First-principles data

| compound | system | functional | remark | harmonic wavenumber [cm-1] |
|---|---|---|---|---|
| hydroxylated (101) face of α-cristobalite SiO2 with 4.9 OH nm⁻² present as single silanols | band of the Si-O stretch of OH bonded to Hf and Si (one mode per cell) at the reacting site after the step O-HfCl(OH)2* + H2O → O-Hf(OH)3* + HCl (earlier: HfCl4 binds at O-H and loses Cl as HCl, then H2O replaces the grafted group's Cl with OH, releasing HCl (twice)), 1.6 nm² cell | DFT-PBEsol | such values missed their lab check in r2SCAN+rVV10; the product may have lower forms | 828 |